First-principles data

CuHg2GaTe4 (I-4, tetragonal) by PBEsol → mean atomic volume 30.3 Å³ per atom